Simulation summary

β-N$_{4}$Si$_{3}$, substitutional P on the N site, 1E20/cm³ uncharged P substituting for 6h N, relaxed off-site, avg. over all directions
functional: PBEsol (partly with r2SCAN force constants) + T-matrix and Boltzmann transport
remark: the same calculation in r2SCAN missed its lab check; may not be converged in the phonon mesh; this method makes the pure crystal's conductivity far too high
lattice thermal conductivity κ$_{L}$ at room temperature in the mass-only approximation for defect scattering: 135 W/mK
lattice thermal conductivity κ$_{L}$ at room temperature including only the force-constant perturbation of the defect: 96.5 W/mK

bixbyite In$_{2}$O$_{3}$ (Ia$\bar{3}$), H in an interstitial position, charge state +1, free-carrier scattering neglected, defect concentration 1 × 10²⁰ cm⁻³
functional: HSE06 (partly with r2SCAN force constants) + T-matrix and Boltzmann transport
remark: the same calculation in r2SCAN missed its lab check on dopants that give free carriers; the defect's scattering is probably a little low
phonon thermal conductivity k$_{ph}$ at room temperature for a Casimir length of 20 nm: 3.65 W/mK
phonon thermal conductivity k$_{ph}$ at room temperature for a Casimir length of 100 nm: 5.97 W/mK
phonon thermal conductivity k$_{ph}$ at room temperature for a Casimir length of 1000 nm: 9.88 W/mK

alpha-Ga$_{2}$O$_{3}$ (R$\bar{3}$c), substitutional Y on the Ga site, N$_{defect}$ = 1E+20 cm-3, zero defect charge
functional: r2SCAN + T-matrix and Boltzmann transport
remark: this method missed its lab check
κ$_{L}$ (⊥ c, 300 K): 14.3 W/mK
lattice thermal conductivity along the c axis at room temperature: 14.3 W/mK

3C-SiC (F-43m), Na on Si's site, neutral, 3 unpaired electrons, 1e20 defects/cm³
functional: HSE06 (partly with r2SCAN force constants) + T-matrix and Boltzmann transport
remark: the same calculation in r2SCAN missed its lab check; leaves out scattering by the defect's spin or reorientation; may not be converged in the phonon mesh; the change in the bonds probably reaches beyond the atoms calculated; from a small supercell, whose images affect the defect strongly
lattice thermal conductivity κ$_{L}$ at room temperature in the mass-only approximation for defect scattering: 523 W/mK
lattice thermal conductivity κ$_{L}$ at room temperature including only the force-constant perturbation of the defect: 221 W/mK

hexagonal GaN, substitutional P on the N site, N$_{defect}$ = 1E+20 cm-3, zero defect charge
functional: r2SCAN + T-matrix and Boltzmann transport
remark: this method missed its lab check
κ$_{L}$ (⊥ c, 300 K): 163 W/mK
lattice thermal conductivity along the c axis at room temperature: 166 W/mK

GaInO$_{4}$Zn (R3m), substitutional Er on the In site, ordered structure, neutral charge state, defect concentration 1×10²⁰ cm⁻³
functional: PBEsol (partly with r2SCAN force constants) + T-matrix and Boltzmann transport
remark: the same calculation in r2SCAN missed its lab check; the real, disordered material conducts heat much less well
κ$_{L}$ (⊥ c, 300 K): 22.9 W/mK
lattice thermal conductivity along the c axis at room temperature: 17.3 W/mK

cubic diamond (C), Fe in an interstitial position, defect charge -2, carrier-phonon scattering not included
functional: PBEsol (partly with r2SCAN force constants) + T-matrix and Boltzmann transport
remark: the same calculation in r2SCAN missed its lab check on dopants that give free carriers; rough, as it's largely extrapolated to long waves; from a small supercell, whose images affect the defect strongly
phonon heat conductivity for 1 × 10²¹ defects per cubic centimeter at room temperature: 134 W/mK

wurtzite ZnO (P63mc), As on Zn's site, charge +1, no free-carrier scattering, 1e20 defects/cm³
functional: PBEsol (partly with r2SCAN force constants) + T-matrix and Boltzmann transport
remark: the same calculation in r2SCAN missed its lab check on dopants that give free carriers; the defect's scattering is probably a little low; rough, as an atom is too loosely held to be harmonic; rough, as it relaxed to another structure than r2SCAN's; that move may be an artifact of one k-point
κ$_{L}$ (⊥ c, 300 K): 16.4 W/mK
lattice thermal conductivity along the c axis at room temperature: 20.2 W/mK